TiSiO4 (space group Pmmm) was studied in GGA-PBEsol, where its hole conductivity effective mass (directional harmonic mean) equals 1.974 mₑ, its Hill shear modulus equals 138.6 GPa, its Young's modulus (Voigt–Reuss–Hill average) equals 350.5 GPa, its Hill-averaged Poisson ratio equals 0.265 and its polycrystalline longitudinal elastic wave velocity vl equals 10.13 km/s. Within r2SCAN+rVV10, HfSeTe (space group P3m1) is found to have a Hill shear modulus of 21.83 GPa, a Young's modulus (Voigt–Reuss–Hill average) of 52.86 GPa, an elastic stiffness c11 of 99.96 GPa, an elastic stiffness c12 of 19.71 GPa, an elastic stiffness c13 of 8.86 GPa and an elastic stiffness c33 of 35.61 GPa. Within MACE-MPA-0 (machine-learned potential), CsHgNO3Cl2 (space group P63/mmc) is found to have a lowest zone-center optical phonon frequency (negative if imaginary) of -59.95 cm-1. Fe5Co3B8 (space group Cm) was studied in r²SCAN (remark: doubtful), where its unit-cell edge length a equals 7.926 Å, its cell parameter along the b axis equals 5.914 Å, its c-axis length equals 5.371 Å, its ρ equals 7.157 g/cm³, its mean nearest-neighbour distance equals 1.953 Å and its lattice angle β of the conventional cell equals 90.62 degrees.